hexagonal CoCuNi$_{2}$ (P$\bar{6}$m2) by DFT (PBE) => ΔH$_{f}$ 0.0 eV/atom
Hf2ZrTiS8 (I-42m) by SevenNet-0 (machine-learned potential) => ΔH$_{f}$ -1.3 eV/atom
ZrTeO5 (Amm2) by TPSS (remark: doubtful: it includes the strain energy of another functional's geometry) => ΔH$_{f}$ -1.8 eV/atom
rhombohedral CdCs$_{2}$O$_{6}$S$_{2}$ (R$\bar{3}$m) by MACE-MPA-0+D3(BJ) (machine-learned potential) => ΔH$_{f}$ -1.7 eV/atom